Computed values

At the DFT (r2SCAN) level, nitrogen interstitial impurity at the Σ75 asymmetric boundary in bcc molybdenum ((3 4̄ 0)/(2 1̄1 10), 52.2° misorientation) (site no. 2 of 147 in order of increasing energy from a machine-learning potential, 0.67 solutes per nm²) (remark: not checked against measurements) shows a solute segregation energy with respect to the most stable solute site in bulk Mo (negative for attraction) of -2.04 eV.